Calculated properties

[HSE06] monoclinic zirconium(IV) oxide (space group P2_1/c), defect pair of Zr-site Ti and Zr-site Mg (TiZr–MgZr), in its lowest form at each charge (remark: the pair may not be bound; the supercell may bias an open shell's anisotropy; not checked against measurements): change in charged-state formation energy at E_F = VBM, q = -3, hydrostatic ΔV/V = -1.5% = 12 meV, change in charged-state formation energy at E_F = VBM, q = -3, hydrostatic ΔV/V = +1.5% = 32 meV, formation energy at -2% (001) biaxial strain relative to the unstrained crystal, charge state -3, Fermi level at the valence band maximum = 237 meV, formation energy at +2% (001) biaxial strain relative to the unstrained crystal, charge state -3, Fermi level at the valence band maximum = -152 meV, change in defect formation energy at -1% strain under uniaxial stress along [100], charge state -3, Fermi level at the VBM = 110 meV, change in defect formation energy at +1% strain under uniaxial stress along [100], charge state -3, Fermi level at the VBM = -105 meV